Within r2SCAN, LaCeCd$_2$As$_2$O$_2$ (space group No. 99) is found to have a Ce 4f PDOS per atom integrated over occupied states of 1.2, an occupied Ce 4f band centre relative to the VBM of -0.47 eV, a Cd 4d PDOS per atom integrated over occupied states of 10, an occupied Cd 4d band centre relative to the VBM of -9.79 eV, an As 4s PDOS per atom integrated over occupied states of 1.7 and an occupied As 4s band centre relative to the VBM of -11.24 eV. Within r2SCAN, strontium ytterbium rhenium oxide (Sr$_2$YbReO$_6$) (space group No. 225) is found to have an O 2p PDOS per atom integrated over occupied states of 5.0 and an E$_F$-referenced center of mass of the occupied O 2p partial DOS of -4.84 eV. Within r2SCAN+U, Bi$_2$MnTeO$_8$ (space group No. 12) is found to have a Te 5s PDOS per atom integrated over occupied states of 0.7, an E$_F$-referenced center of mass of the occupied Te 5s partial DOS of -10.57 eV, a Te 5p PDOS per atom integrated over occupied states of 1.3, an E$_F$-referenced center of mass of the occupied Te 5p partial DOS of -6.32 eV, an O 2p PDOS per atom integrated over occupied states of 5.0 and an E$_F$-referenced center of mass of the occupied O 2p partial DOS of -3.44 eV. intermetallic Sc$_4$FeRh$_3$ (space group No. 139) was studied in r2SCAN, where its Sc 3d PDOS per atom integrated over occupied states equals 1.8, its E$_F$-referenced center of mass of the occupied Sc 3d partial DOS equals -2.33 eV, its Fe 3d PDOS per atom integrated over occupied states equals 6.8, its E$_F$-referenced center of mass of the occupied Fe 3d partial DOS equals -2.01 eV, its Rh 4d PDOS per atom integrated over occupied states equals 8.4 and its E$_F$-referenced center of mass of the occupied Rh 4d partial DOS equals -2.84 eV.